{"formula": "Al3 Zr2", "sg": "Fdd2", "case": "Ti incorporated on the Zr sublattice, 1/12 substitution", "xc": "LDA", "remark": "doubtful: it includes the strain energy of another functional's geometry", "substitution energy [eV]": 0.52}
{"formula": "Ge1 Ru2 Sn1", "sg": "P4/mmm", "case": "neutral antisite Ru on the Sn sublattice, 32-atom supercell, referenced to the pure elements", "xc": "SevenNet-l3i5 (machine-learned potential)", "remark": "doubtful: it relaxed to a cell whose proportions differ from the given one's by over 8%", "formation energy [eV]": -0.50}
{"formula": "Ba1 Mg1 O2", "sg": "P4/nmm", "xc": "PBEsol", "mean electron effective mass [electron masses]": 0.51}
{"formula": "Ca3 Ni7 Pt2", "sg": "R-3m", "case": "neutral Ni vacancy (7-fold site), calculated in a cell of 36 atoms", "xc": "PBEsol", "density of states within about 0.4 eV of the Fermi level [states/eV per atom]": 1.062, "spin polarisation near the Fermi level [%]": -19.10, "net spin moment of the cell [μB]": 5.761, "largest spin moment on one atom [μB]": 0.345}
{"formula": "beta-AgGaO2", "case": "(100) surface plane, 5.5 Å thin film", "xc": "r²SCAN+rVV10", "ionization potential [eV]": 5.89}
{"formula": "Sr4SSe3", "sg": "P2/c", "xc": "PBEsol", "lowest optical phonon at the zone centre (negative if imaginary) [cm⁻¹]": 69.25}
{"formula": "Ag2 Al2 La1", "sg": "Cmme", "case": "Pt incorporated on the Ag sublattice (4-fold site), 1/12 substitution", "xc": "r²SCAN+SOC", "remark": "doubtful: it includes the strain energy of another functional's geometry", "substitution energy [eV]": -1.77}
{"formula": "Ag7 Au2", "sg": "P-62m", "case": "Pt incorporated on the Ag sublattice (11-fold site), 1/21 substitution", "xc": "PBEsol", "substitution energy [eV]": -0.01}
{"formula": "S3 Te1 W2", "sg": "C2/m", "case": "2D sheet, 3-layer-thick film", "xc": "r²SCAN+D3(BJ)", "hole mass (harmonic mean over directions) [m_e]": 0.716}
{"formula": "Bi1 C2 Ge1 Hf4", "sg": "P-6m2", "xc": "HISS", "calculated band gap [eV]": 0.00}
{"formula": "Hf1 S2 Sn1 Te2", "sg": "P3m1", "case": "neutral antisite Te on the S sublattice (next to 3 Hf), 24-atom supercell, referenced to the pure elements", "xc": "r²SCAN+D3(BJ)", "formation energy [eV]": 1.38}
{"formula": "Ag1 K1 Se1", "sg": "P4/nmm", "case": "Au incorporated on the Ag sublattice, 1/8 substitution", "xc": "HSE06", "calculated widest gap near the Fermi level [eV]": 1.666, "calculated gap between filled and empty levels [eV]": 1.666}